First-principles data

Compound; Case; Theory; Remark; Result
hcp Ru(0001) / Zr-terminated CrB-type ZrSi(010) junction; listed from the bottom up, matched at 15:7 surface cells, strained by up to 2.1%, each crystal's close-packed rows turned from the last one's by 5°; r²SCAN; "this method missed its lab check; an idealized interface; it has moments that may be an artifact"; work of adhesion (between the lower Ru and the upper ZrSi) 3.54 J/m²
amorphous Si3N4 with 4.3 NH2 and 4.3 NH per nm²; reaction Mo(MeCp)(CO)2(NO) → Mo(MeCp)(CO)(NO)* + CO (Mo(MeCp)(CO)2(NO) = dicarbonyl(methylcyclopentadienyl)(nitrosyl)molybdenum), 1.16 nm² cell, gas at 10 Pa; transition-state theory on ωB97M-V//r²SCAN+rVV10; "r2SCAN+rVV10 missed its lab check on sticking probabilities; its edge-sharing tetrahedra may be unusually reactive; one patch of a glass that a learned potential made; the slab has a lower form"; "log10 of the net rate per site in s⁻¹, ignoring competing reactions (150 °C) -4.7; log10 of the net rate per site in s⁻¹, ignoring competing reactions (250 °C) -4.1; log10 of the net rate per site in s⁻¹, ignoring competing reactions (350 °C) -3.7; log10 of the net rate per site in s⁻¹, ignoring competing reactions (450 °C) -3.4"
amorphous In-Zn oxide (In:Zn = 1:3); "O atom (of a hydroxyl; neighbours In at 2.25 Å (which has 5 O), In at 2.27 Å (6 O), In at 2.34 Å (6 O); H at 0.994 Å; 0.99 Å from the defect) at interstitial H (charge -1; as a hydroxyl; nearest metals Zn at 2.6 Å, In at 2.7 Å, In at 2.8 Å, Zn at 2.9 Å and Zn at 2.9 Å)"; r²SCAN; "such values missed their lab check; a learned potential made the glass; it may ionize in a larger cell; metals trap two of the electrons, and in HSE06 such forms are almost never as stable as charge +1"; "quadrupole coupling C_Q of ¹⁷O -4.84 MHz; field-gradient asymmetry η 0.46"
O-deficient site (V_O) with added H close to the a-Al2O3/a-In3GaZn2O8 interface; 6.7 Å into the amorphous In3GaZn2O8 from interface 2; HSE06; "one site in one model; the defect moves or rebonds away from this site; a lower structure may be missing; the passivant doesn't stay bonded at the defect; includes a wider rearrangement of the stack; not checked against measurements"; "binding energy (positive if bound) relative to a free H atom (Fermi level at the VBM of amorphous In3GaZn2O8) 4.90 eV; binding energy (positive if bound) relative to a free H atom (Fermi level at mid-gap of amorphous In3GaZn2O8) 3.77 eV; binding energy (positive if bound) relative to a free H atom (Fermi level at the CBM of amorphous In3GaZn2O8) 2.64 eV"
Mo((CH3)3CN)2(N(CH3)2)2 adsorbed on Mo(110) precovered with 14.3 Si per nm²; 1.75 nm² cell; rev-vdW-DF2; "this method missed its lab check on clean surfaces; an adsorbed state may be short-lived"; "adsorption energy (negative if bound) -2.13 eV; change in adsorption energy from the clean surface (positive if weaker) 2.55 eV"
non-crystalline InGaZnO4; "Zn atom (bonded to 5 O; 3.54 Å from the defect) at an O vacancy holding one H (charge +1; as H on metal; the missing O was bonded to 1 In, 2 Ga and 1 Zn; nearest metals Ga at 1.9 Å, Zn at 2.1 Å, In at 2.3 Å, Ga at 2.5 Å and Ga at 2.9 Å)"; HSE06 on r²SCAN geometries; "such values missed their lab check; a learned potential made the glass"; quadrupole coupling C_Q of ⁶⁷Zn -17.4 MHz
crystalline silicon (Fd-3m) with 3.9×10²⁰ cm⁻³ of tin impurities occupying 0.781% of the lattice sites; periodic array of neutral dopants, at the undoped r2SCAN lattice, no spin-orbit coupling; r²SCAN; not checked against measurements; number of free carriers per dopant in the host's bands 0.00
amorphous SiO2 with 4.1 OH per nm²; "reaction O-H* + Mo(PhEt)2 → O-Mo(PhEt)(PhEt·H)* (Mo(PhEt)2 = bis(ethylbenzene)molybdenum) at a full inhibitor layer of bis(dimethylamino)dimethylsilane (bound by SiMe2(NMe2)2 + H* → SiC4H12N* + C2H7N; 2.1 per nm²), less one molecule per cell,, 1.45 nm² cell"; r²SCAN+rVV10; "a spectator ligand has slipped on or left its metal; an unconfirmed saddle; one patch of a glass that a learned potential made; the reference layer relaxed to a lower form; the slab has a lower form"; "reacting H-C distance at the transition state 2.02 Å; reacting Mo-O distance at the transition state 2.33 Å; reacting O-H distance at the transition state 1.33 Å; reacting Mo-C distance at the transition state 2.22 Å"